First-principles data

Formula  Space group  System  Theory  Remark  Result
Sc<sub>3</sub>Mg<sub>3</sub>Rh<sub>2</sub>  P-62m  (10-10) face, terminated by half a layer of ScMg, with Mg beneath  r²SCAN  -  WF 3.34 eV
Sr<sub>0.371</sub>Ba<sub>0.629</sub>O<sub>2</sub>  I4/mmm  substitutionally disordered alloy  r²SCAN  -  mean atomic volume 15.8 Å^3/atom
ZnSn<sub>0.125</sub>Ge<sub>0.875</sub>As<sub>2</sub>  I-42d  substitutionally disordered alloy  HSE06  -  calculated fundamental gap including spin–orbit effects 0.95 eV; calculated band gap bowing parameter 0.45 eV
Ag<sub>2</sub>In<sub>2</sub>SeS<sub>3</sub>  C2  (110) face, Se-terminated, with In beneath, from the bulk band edges  HSE06  -  ionization potential 6.12 eV
Mg2TiO4  P4122  Ti on Mg's site, site 4a at 0 0.25 0  HSE06  further charges may be stable  double donor level (+1/+2) above E<sub>v</sub> 3.69 eV; double donor level (+1/+2) below E<sub>c</sub> 1.54 eV; transition level (-1/+1) above E<sub>v</sub> 4.39 eV; transition level (-1/+1) below E<sub>c</sub> 0.85 eV
2H-MoS2  P63/mmc  interstitial Ru  r²SCAN+rVV10 with HSE06 band edges  further charges may be stable  unpaired-spin count for q = +2 0.00; unpaired-spin count for q = -1 1; unpaired-spin count for q = -2 0.00
MnSn<sub>4</sub>Te<sub>5</sub>  I4  (110) face, Sn-terminated, with Te beneath, from the bulk band edges  r²SCAN+rVV10  -  ionization potential 4.23 eV
MgHgCd<sub>2</sub>S<sub>4</sub>  I-42m  Li<sub>Mg</sub>  r²SCAN+rVV10 with HSE06 band edges  -  transition level (-1/+1) above E<sub>v</sub> 0.62 eV; transition level (-1/+1) below E<sub>c</sub> 1.59 eV
α-aluminium oxide  -  Ga<sub>Al</sub>-Ti<sub>Al</sub>  r²SCAN  -  E<sub>bind</sub> for Ga<sub>Al</sub><sup>×</sup> + Ti<sub>Al</sub><sup>•</sup> -> (Ga<sub>Al</sub>–Ti<sub>Al</sub>)<sup>•</sup> (positive if bound) 0.05 eV; E<sub>bind</sub> for Ga<sub>Al</sub><sup>×</sup> + Ti<sub>Al</sub><sup>×</sup> -> (Ga<sub>Al</sub>–Ti<sub>Al</sub>)<sup>×</sup> (positive if bound) 0.03 eV; E<sub>bind</sub> for Ga<sub>Al</sub><sup>×</sup> + Ti<sub>Al</sub>′ -> (Ga<sub>Al</sub>–Ti<sub>Al</sub>)′ (positive if bound) 0.03 eV
NiCu  R-3m  (0001) surface, ending in Cu over Ni  r²SCAN  -  WF 4.93 eV
orthorhombic silver aluminum oxide  -  (100) face, O-terminated, with AgAl beneath, from the bulk band edges  HSE06  -  electron affinity 4.49 eV
CaAs<sub>2</sub>O<sub>6</sub>  P-31m  V<sub>As</sub>  r²SCAN with HSE06 band edges  -  ZPL energy for electron capture by the 0 charge state 2.89 eV; Franck-Condon shift d<sub>FC</sub> for capture of an electron by a center of charge 0 1.72 eV; average phonon energy for electron capture in charge state 0 76 meV; Huang–Rhys factor (lower bound) for electron capture in the 0 charge state 22.7; classical ΔE<sub>b</sub> for nonradiative electron capture at charge 0 0.20 eV; PL band maximum ħω_max for radiative capture of a CBM electron in charge state 0 1.16 eV